DFT results

formula  system  method  remark  isotropic ¹³⁹La hyperfine coupling a [MHz]  axial ¹³⁹La hyperfine coupling b (A∥ = a + 2b) [MHz]
hexagonal La₂O₃  point defect Sc_La, charge +1, spin 1/2, about Cs symmetry, nucleus: La with 7 O at 2.30 to 2.74 Å, 2.74 Å from the atom with the most spin  r2SCAN on HSE06 geometries  the isotropic part lacks core polarization  -11.0  20.2